Formula	Space group	System	Functional	Remark	Result
GeZr	Pnma, #62	-	PBEsol	-	density of states within about 0.2 eV of the Fermi level 0.239 states/eV per atom
Ag2CaGa3	P6/mmm, #191	-	WC	-	density of states within about 0.2 eV of the Fermi level 0.278 states/eV per atom
Ag3Cu	I4/mmm, #139	-	TM	-	density of states within about 0.2 eV of the Fermi level 0.279 states/eV per atom; mean Fermi velocity 12.49 10⁵ m/s
NbAl	P-6m2	-	optB88-vdW	-	density of states within about 0.2 eV of the Fermi level 0.762 states/eV per atom; mean Fermi velocity 4.551 10⁵ m/s
Zr2V3Al	R-3m	-	LDA+SOC	-	density of states within about 0.2 eV of the Fermi level 1.754 states/eV per atom
InMg2Rh4Zr	P4/mmm, #123	-	r2SCAN	doubtful: the average over energy may be far from the value at the Fermi level itself, and can even change the other way	density of states within about 0.2 eV of the Fermi level 0.215 states/eV per atom
C4GeMoW2	P3m1, #156	cell parameters taken from W2MoSiC4	HSE06	-	density of states within about 0.2 eV of the Fermi level 0.323 states/eV per atom
CoPdPt2N	P4/mmm	-	r²SCAN+SOC	-	density of states within about 0.2 eV of the Fermi level 0.754 states/eV per atom; largest spin moment on one atom 1.975 μB; largest orbital moment on one atom, in size 0.084 μB
CGe4Si5	R3m, #160	-3% strain along the [0001] axis, no transverse cell relaxation	r2SCAN	-	density of states within about 0.2 eV of the Fermi level 0.051 states/eV per atom; energy relative to the unstrained cell 12.50 meV/atom; uniaxial stress, positive in tension -7.132 GPa
Re3Si4	I4/mmm, #139	at 8 GPa	PBEsol	-	density of states within about 0.2 eV of the Fermi level 0.379 states/eV per atom
Au3Mn2	I4/mmm, #139	-	PBEsol+SOC	not the ground state	density of states within about 0.2 eV of the Fermi level 0.451 states/eV per atom; largest spin moment on one atom 3.797 μB; largest orbital moment on one atom, in size 0.035 μB
GaRu8	I4/mmm, #139	-	PBEsol	-	density of states within about 0.2 eV of the Fermi level 0.809 states/eV per atom; shear modulus (Hill average) 158.7 GPa; Young's modulus (Hill average) 403.9 GPa; elastic constant C11 495.2 GPa; elastic constant C12 192.9 GPa; elastic constant C13 202.4 GPa